- Li2SrSiSe4 [I-42m]: r²SCAN theoretical density 3.90 g/cm3, energy relative to the most stable decomposition products -22 meV per atom, cohesion energy 3.86 eV/atom
- Mg2Mn3O7 [P-1]: PBEsol+DMFT at 600 K, paramagnetic largest equal-time local moment ⟨m_z²⟩^(1/2) from dynamical mean-field theory (DMFT) 3.97 μ_B, largest long-time local moment (z component, paramagnetic DMFT) 3.89 μ_B, paramagnetic DMFT band gap 1.3 eV
- Ti6ON [P-31c, #163]: r²SCAN bulk elastic modulus 165 GPa
- Y3IrO6 [R-3, #148]: r²SCAN ΔH_f -3.0 eV/atom
- Sr2CeO4 [Pbam, #55]: r²SCAN+U magnetic moment 0.0 μB per atom
- tetragonal BaMoO4: r²SCAN ΔH_f -2.8 eV/atom [experiment: formation enthalpy -1538 kJ/mol (tetragonal)]
- (H3O)I [R3m, #160]: the RPA on formation and cohesion (on r²SCAN's orbitals) RPA atomization energy per atom 2.75 eV/atom, RPA formation energy -0.63 eV/atom
- FePt5 [Cmmm], (131) surface: r²SCAN+rVV10 work function Φ 5.5 eV
- GaAlO2 [R-3m, #166]: r²SCAN calculated band gap 0.0 eV
- Sr2CaMoO6 [P21/c, #14]: r²SCAN magnetic moment 0.0 μB per atom
- TiO2 [P-31m, #162]: r²SCAN+U G 131 GPa, Young's modulus E 331 GPa [experiment: TiO2 (tetragonal): shear modulus 113 GPa (polycrystal, 293 K), Young's modulus 283 GPa]
- Al2TeS2 [Cc, #9]: r²SCAN calculated E_g (direct) 1.99 eV